Task: estimate the revPBE result for SnGe4CSi14 (P1, #1) (remark: doubtful: it includes the strain energy of another functional's geometry).
Answer: formation energy 0.13 eV per atom

Task: estimate the r²SCAN+rVV10 result for 6H-CdI2 (P-3m1, #164) (remark: doubtful: it includes the strain energy of another functional's geometry).
Answer: formation energy -0.96 eV per atom
Experimentally, CdI2 (hexagonal) has a formation enthalpy of -204.2 kJ/mol, or -0.7055 eV/atom (298 K).

Task: estimate the GGA-PBEsol result for ordered ZnS0.5Se0.5 (R3m, #160).
Answer: formation energy -0.73 eV per atom

Q: What does GGA-PBE give for TiVO4 (I-4m2, #119)?
A: The formation energy is -2.67 eV per atom.

Q: What does MACE-MPA-0 (machine-learned potential) give for HfNiGeSi (Pmn21, #31)?
A: The formation energy is -0.43 eV per atom.

Q: What does r²SCAN give for In3NPAs (Cm, #8)?
A: The formation energy is -0.19 eV per atom.

Q: What does PET-MAD-S 1.6 (machine-learned potential) give for Zr4NbC3N2 (Imm2, #44)?
A: The formation energy is -1.37 eV per atom.

Q: What does MACE-MPA-0 (machine-learned potential) give for ScInAlGaO6 (R3)?
A: The formation energy is -2.60 eV per atom.

Q: What does PBE+D3 give for In3GaTeSe3 (Cm, #8) (remark: doubtful: it includes the strain energy of another functional's geometry)?
A: The formation energy is -0.49 eV per atom.

Q: What does PET-MAD-S 1.6 (machine-learned potential) give for ordered Si0.5Ge0.5 (P-6m2, #187)?
A: The formation energy is 0.02 eV per atom.

Task: estimate the MACE-MPA-0+D3(BJ) (machine-learned potential) result for HfZrGe2O8 (I-4, #82).
Answer: formation energy -2.82 eV per atom

Q: What does PBE+D3(BJ) give for Hf2ZrS2Se4 (P3m1, #156)?
A: The formation energy is -1.45 eV per atom.

Q: What does LDA give for Ag2CuSn (P21/m, #11) (remark: doubtful: it includes the strain energy of another functional's geometry)?
A: The formation energy is 0.04 eV per atom.

Task: estimate the PET-OMAD-S (machine-learned potential) result for Ta2WMo2 (Fmmm).
Answer: formation energy -0.04 eV per atom

Task: estimate the PET-MAD-S 1.6 (machine-learned potential) result for YTaGa6 (I4mm, #107) (remark: doubtful: it relaxed to a cell whose proportions differ from the given one's by over 8%).
Answer: formation energy -0.32 eV per atom

Task: estimate the PET-OMat-S (machine-learned potential) result for CaMgGe (F-43m, #216).
Answer: formation energy -0.49 eV per atom